r2SCAN+rVV10 with HSE06 band edges gives a substitutional O impurity at the F site (O_F) in C22H8F8 (space group P-1) (site 2i at 0.24 0.8 0.23, in the growth that favours it most) a midgap formation energy of 0.60 eV. r²SCAN predicts that Fe2CoCsCl8 (space group P-1) has a quadratic spin-wave dispersion coefficient of 83 meV Å² and an exchange constant A of 0.61 pJ/m.